Calculations on interstitial C near the interface of SiO2 on 4H-SiC(11-20) (2.5 Å into the amorphous SiO2 from interface 2, bonded to 2 O + 1 Si at charge +2, bonded to 2 O + 1 Si at charge -2) with DFT-HSE06 (remark: one site in one model; includes a wider rearrangement of the stack; its rebonding leaves an atom further out short of a bond; this method missed its lab check; includes rebonding) yield an E_opt(-1 → 0) above E_V of 4H-SiC of 1.38 eV, an E_rel (q: -1 → 0, after the vertical transition) of 1.43 eV and a mass-weighted distortion ΔQ (0/-1) of 11.9 amu^½ Å.